We ran ωB97M-V/SMD//B3LYP-D4 on the second transition state in the aqueous cleavage of the Si-N bond of Si(NH2)2F-NHSiH3 (a cluster model of silicon nitride) by water (4 further explicit waters, in pure water, associative path; at this point: H transfer) and found that its Wiberg bond index of the Si–N bond to the leaving group is 0.76, its intrinsic atomic orbital (IAO) charge on the Si center is 1.80 e and its IAO atomic charge on the departing N atom is -1.19 e.

When the first intermediate in the aqueous cleavage of the Si-N bond of Si(NHSiH3)2F-NHSiH3 (a cluster model of silicon nitride) by HO2⁻ (keeping its O-O bond) (3 further explicit waters, etchant at 1 mol/L, associative path; at this point: adduct) is calculated with ωB97M-V/SMD//B3LYP-D4, the Wiberg bond index of the Si–N bond to the leaving group is 0.68, the intrinsic atomic orbital (IAO) charge on the Si center is 1.76 e, the IAO atomic charge on the departing N atom is -1.16 e and the new-bond Si–O Wiberg index is 0.50.

We ran ωB97M-V/SMD//B3LYP-D4 on TS2 for H2SO4-assisted Si–N hydrolysis of Si(NHSiH3)3-NH2 (Si3N4 cluster model) in water (3 further explicit waters, etchant at 1 mol/L, its parts already together, associative path; at this point: H transfer) and found that its Wiberg bond index of the Si–N bond to the leaving group is 0.45, its intrinsic atomic orbital (IAO) charge on the Si center is 1.71 e and its IAO atomic charge on the departing N atom is -0.76 e.

When the first transition state in the aqueous cleavage of the Si-N bond of Si(OH)3-NH2 (a cluster model of silicon nitride) by HF2⁻ with NH4⁺ (3 further explicit waters, etchant at 1 mol/L, its parts already together, associative path; at this point: Si-F forms) is calculated with ωB97M-V/SMD//B3LYP-D4, the Wiberg bond index of the Si–N bond to the leaving group is 0.51, the intrinsic atomic orbital (IAO) charge on the Si center is 1.90 e, the IAO atomic charge on the departing N atom is -0.79 e and the Wiberg index of the developing Si···F bond is 0.17.

When the third intermediate in the aqueous cleavage of the Si-N bond of SiH2(NH2)-NHSiH3 (a cluster model of hydrogen-rich nitride or polysilazane) by water (helped by H3PO4) (3 further explicit waters, etchant at 1 mol/L, associative path; at this point: adduct) is calculated with ωB97M-V/SMD//B3LYP-D4, the Wiberg bond index of the Si–N bond to the leaving group is 0.46, the intrinsic atomic orbital (IAO) charge on the Si center is 1.24 e and the IAO atomic charge on the departing N atom is -0.93 e.

We ran ωB97M-V/SMD//B3LYP-D4 on TS3 (Si–N hydrolysis assisted by NH3, Si nitride model cluster Si(NH2)3-N(SiH3)2, aqueous phase) (3 further explicit waters, etchant at 1 mol/L, associative path; at this point: 2 H transfers) and found that its Wiberg bond index of the Si–N bond to the leaving group is 0.56, its intrinsic atomic orbital (IAO) charge on the Si center is 1.69 e and its IAO atomic charge on the departing N atom is -1.32 e.

When the first transition state in the aqueous cleavage of the Si-N bond of Si(OSiH3)3-NHSiH3 (a cluster model of silicon oxynitride) by water (3 further explicit waters, in pure water, associative path; at this point: Si-O forms) is calculated with ωB97M-V/SMD//B3LYP-D4, the Wiberg bond index of the Si–N bond to the leaving group is 0.76, the intrinsic atomic orbital (IAO) charge on the Si center is 1.83 e, the IAO atomic charge on the departing N atom is -1.16 e and the Wiberg index of the developing Si···O bond is 0.23.

When the second intermediate (INT2) in Si-N bond cleavage by H2F3⁻(aq) in silicon nitride represented by the cluster SiF3-NHSiH3 (3 further explicit waters, etchant at 1 mol/L, associative path; at this point: adduct) is calculated with ωB97M-V/SMD//B3LYP-D4, the Wiberg bond index of the Si–N bond to the leaving group is 0.49, the intrinsic atomic orbital (IAO) charge on the Si center is 2.06 e and the IAO atomic charge on the departing N atom is -0.97 e.

We ran ωB97M-V/SMD//B3LYP-D4 on the third transition state in the aqueous cleavage of the Si-N bond of Si(NHSiH3)(OSiH3)(OH)-NHSiH3 (a cluster model of silicon oxynitride) by water (3 further explicit waters, in pure water, associative path; at this point: Si-N breaks) and found that its Wiberg bond index of the Si–N bond to the leaving group is 0.18, its intrinsic atomic orbital (IAO) charge on the Si center is 1.84 e and its IAO atomic charge on the departing N atom is -0.97 e.

We ran ωB97M-V/SMD//B3LYP-D4 on the second intermediate in the aqueous cleavage of the Si-N bond of Si(NH2)2(OH)-NHSiH3 (a cluster model of silicon nitride) by two HF (3 further explicit waters, etchant at 1 mol/L, its parts already together, associative path; at this point: adduct) and found that its Wiberg bond index of the Si–N bond to the leaving group is 0.80, its intrinsic atomic orbital (IAO) charge on the Si center is 1.84 e, its IAO atomic charge on the departing N atom is -1.18 e and its new-bond Si–F Wiberg index is 0.49.

We ran ωB97M-V/SMD//B3LYP-D4 on the first transition state in the aqueous cleavage of the Si-N bond of Si(NH2)3-NHSi(NH2)3 (a cluster model of silicon nitride) by HF (3 further explicit waters, etchant at 1 mol/L, associative path; at this point: Si-F forms) and found that its Wiberg bond index of the Si–N bond to the leaving group is 0.79, its intrinsic atomic orbital (IAO) charge on the Si center is 1.75 e, its IAO atomic charge on the departing N atom is -1.18 e and its Wiberg index of the developing Si···F bond is 0.18.

We ran ωB97M-V/SMD//B3LYP-D4 on TS3 (Si–N hydrolysis assisted by H3PO4, Si nitride model cluster Si(NH2)2(OH)-NHSiH3, aqueous phase) (3 further explicit waters, etchant at 1 mol/L, associative path; at this point: Si-O forms) and found that its Wiberg bond index of the Si–N bond to the leaving group is 0.76, its intrinsic atomic orbital (IAO) charge on the Si center is 1.80 e, its IAO atomic charge on the departing N atom is -1.20 e and its Wiberg index of the developing Si···O bond is 0.07.